Calculations on Sr2MgIn8 (space group P4/mmm) with r²SCAN yield an elastic tensor component C11 of 62.7 GPa, an elastic tensor component C12 of 15.8 GPa, an elastic tensor component C13 of 30.3 GPa, an elastic tensor component C33 of 57.5 GPa, an elastic tensor component C44 of 26.1 GPa and an elastic tensor component C66 of 14.4 GPa.
Calculations on YbCdP2O7 (space group P-1, triclinic) with r²SCAN yield an Yb 5d partial density of states at the Fermi level per eV per Yb atom of 0.010, an Yb 4f partial density of states at the Fermi level per eV per Yb atom of 3.35, a Cd 4d partial density of states at the Fermi level per eV per Cd atom of 0.00, a P 3p partial density of states at the Fermi level per eV per P atom of 0.003 and an O 2p partial density of states at the Fermi level per eV per O atom of 0.004.
With r²SCAN+rVV10, we obtain for Ba2In3PaTe6 (space group C2/m) a 5p orbital population per Ba atom (occupied states) of 6.0, a centre of gravity of the occupied Ba 5p states with respect to the top of the valence band of -13.60 eV, a 5s orbital population per In atom (occupied states) of 1.9, a centre of gravity of the occupied In 5s states with respect to the top of the valence band of -3.36 eV, a 5p orbital population per In atom (occupied states) of 1.2 and a 6d orbital population per Pa atom (occupied states) of 3.0.
With r²SCAN+U, we obtain for SrCuNi2F8 (space group Cmmm, orthorhombic) a conduction-band effective mass of 30.00 m_e.
Calculations on LaMg4Ga2 (space group P42/mnm, tetragonal) with r²SCAN (remark: elastically unstable) yield a crystal density of 3.91 g/cm^3.
With GW (G0W0 from r²SCAN), we obtain for Bi2Mg4O9 (space group P-3c1) a theoretical smallest valence-to-conduction band separation at the same k-point of 3.37 eV, a VBM quasiparticle weight Z of 0.73, a Z(CBM) of 0.79, a theoretical band gap with SOC of 3.36 eV and a theoretical smallest same-k valence-to-conduction gap with SOC of 3.40 eV.
With r²SCAN, we obtain for fergusonite-type EuNbO4 an elastic tensor component C44 of 56.3 GPa, an elastic tensor component C55 of 73.2 GPa, an elastic tensor component C66 of 53.0 GPa, an elastic tensor component C15 of 28.0 GPa, an elastic tensor component C25 of 0.2 GPa and an elastic tensor component C35 of -22.6 GPa.
With r²SCAN+rVV10, we obtain for FeSb2Se4 (space group C2/m, monoclinic) a net magnetic moment μ of 0.00 μ_B/atom.
With r²SCAN, we obtain for Zn2Ga2Bi (space group I4/mmm, tetragonal) a ΔEf of 0.13 eV per atom.
Calculations on the 121Sb Mössbauer spectrum of Y4Sb2AsSe (space group P2/m) with r²SCAN+rVV10 yield an average isomer shift relative to InSb of 1.60 mm/s.
Calculations on Y4SnGeN2 (space group P-6m2, hexagonal) with r²SCAN yield a mean Bader basin volume V_Bader of Y of 15.3 Å³, a mean Bader basin volume V_Bader of Sn of 35.1 Å³, a mean Bader basin volume V_Bader of Ge of 30.4 Å³ and a mean Bader basin volume V_Bader of N of 16.7 Å³.
With r²SCAN+rVV10, we obtain for CsRb2Bi (space group Fm-3m, cubic) an electron DOS effective mass of 0.13 m_e, a conduction band effective density of states Nc at 300 K of 1.2e+18 cm^-3, a CB1–CB2 separation of 1.09 eV, a mh of 1.0 m_e, a hole DOS effective mass of 5.2 m_e and a NV (300 K) of 3e+20 cm^-3.
With r²SCAN, we obtain for Ti3V2Zn (space group P4/mmm, tetragonal) a bulk modulus B0 of 121 GPa.
Calculations on 1T-Gd2CCl2 with HSE06 yield a theoretical smallest valence-to-conduction band separation at the same k-point of 1.47 eV.
With r²SCAN+U, we obtain for CaMn2ZrO6 (space group R3) a magnetic polarization J of 0.80 T.
Calculations on AgV4S8 (space group Pm, monoclinic) with r²SCAN+rVV10 yield an elastic tensor component C11 of 163 GPa, an elastic tensor component C12 of 40.4 GPa, an elastic tensor component C13 of 15.2 GPa, an elastic tensor component C22 of 173 GPa, an elastic tensor component C23 of 16.1 GPa and an elastic tensor component C33 of 69.0 GPa.
Calculations on MgHfCuAu (space group F-43m) with r²SCAN yield an imaginary part of the interband dielectric function at 3 eV of 8.8 and an imaginary part of the interband dielectric function at 5 eV of 9.2.
With r²SCAN+rVV10, we obtain for Ag2TiTe3 (space group C2/m, monoclinic) a bulk modulus B0 of 43 GPa.
Calculations on TiCu2Ga3 (space group Cmmm, orthorhombic) with r²SCAN yield an average interband ε₂ between 800 and 2500 nm of 23.
With r²SCAN, we obtain for SrCm2F8 (space group C2/m, monoclinic) a cell volume per atom of 14.4 Å^3/atom.
With r²SCAN+rVV10, we obtain for Ag2AuSnSe4 (space group I-42m, tetragonal) a real part of the relative permittivity at 633 nm of 3.1 and an imaginary permittivity ε″ at 633 nm of 6.2.
With r²SCAN, we obtain for Mg3Zn11 (space group Immm, orthorhombic) a 3d orbital population per Zn atom (occupied states) of 10 and a band center ε_3d − EF of occupied Zn states of -7.80 eV.
With r²SCAN, we obtain for Na2HfSe2S (space group C2/m, monoclinic) a principal component of the electric field gradient at the sulfur site of -1.64 ×10²¹ V/m², a quadrupole asymmetry parameter for sulfur of 0.07, a S quadrupolar coupling magnitude of 2.74 MHz and a highest NQR transition frequency for S of 1.37 MHz.
Calculations on Li2MnSnCl6 (space group R3, rhombohedral) with r²SCAN+U yield a modulus of the Mn atomic spin moment with SO coupling of 4.51 μ_B.